First-principles data

- MnFe2Si (No. 225), chromium at the silicon position, substitution level 1/8: PBEsol ΔE_sub 2.16 eV
- B7N5P2 (No. 160): MACE-MPA-0 (machine-learned potential) ΔEf -0.61 eV per atom
- PtPd2Ni5 (No. 25), neutral nickel monovacancy (site 4 of 5), 32 atoms per supercell: r2SCAN (remark: doubtful: the cells may be in different spin or electronic states, so their differences needn't come from the stated change) mean density of states in a window of roughly ±0.4 eV centred on EF 1.061 states/eV per atom, spin polarization ratio near the Fermi energy -68.80 %, total spin moment ms of the cell 20.1 μ_B
- HfNi2B2 (I4/mmm), neutral Ni-on-B antisite, 25-atom cell: r2SCAN maximum host-atom displacement Δr_max 0.265 Å
- Ti2NiAl3 (No. 194), (10-10) face, 8.8 Å slab: PBEsol+DMFT largest screened d-shell local moment in the paramagnetic phase 0.440 μ_B, largest instantaneous d-shell magnetic moment 1.710 μ_B, QP mass enhancement 1.333
- HfZrTaSe6, neutral Ta-on-Hf antisite in a sheet, 36-atom cell, from the pure elements: r2SCAN E_form 1.88 eV
- Ba2MgMoO6 (No. 225), chlorine at the oxygen position, substitution level 1/24: PBEsol ΔE_sub 3.21 eV
- TiIrZn2 (No. 216), (110) face, 8.6 Å slab: optPBE-vdW (remark: doubtful: the cells may differ in a second way, such as a distortion that only some of them made, so their differences needn't come from the stated change) work function Φ 4.47 eV